vacuum-separated Hf0.5Zr0.5O2 (-111) slab containing 6 cation layers and constructed from the monoclinic structure (space group P21/c), Hf and Zr in alternate planes, bare, doped with 2 N for O and 1 O vacancy per 44 Å² cell, dopants in the outermost cation layer | r2SCAN+rVV10 (remark: not checked against measurements) | mean number of cations bound to N 4 | average N bond length 2.125 Å | average Bader charge of N -1.67 e | smallest nitrogen–nitrogen spacing 3.69 Å | minimum distance r_min from N to the O vacancy site 3.04 Å | mean change in the vectors of bonds distant from the dopant sites 0.01 Å
free-standing (101) slab of tetragonal (P42/nmc) HfO2 with 6 cation layers, indexed on a 3.6 × 3.6 × 5.2 Å cell, bare, doped with 2 N for O and 1 O vacancy per 45 Å² cell, dopants in the outermost cation layer | r2SCAN+rVV10 (remark: not checked against measurements; the doped film is only metastable) | mean number of cations bound to N 3.5 | average N bond length 2.120 Å | average Bader charge of N -1.68 e | shortest distance from O vacancy to N 3.31 Å | smallest nitrogen–nitrogen spacing 2.75 Å | mean change in the vectors of bonds distant from the dopant sites 0.01 Å